Compound & Case & Functional & a-axis lattice constant [angstrom] & Cell length b [angstrom] & Mean nearest-neighbour distance [angstrom] & Thickness d from the bottommost to the topmost atom [angstrom] & Mean separation ⟨d⟩ between selenium and its 3 closest neighbors [angstrom] \\
\hline
HfZrSnSe6 & sheet & PBEsol & 3.749 & 19.65 & 2.640 & 3.410 & 2.687 \\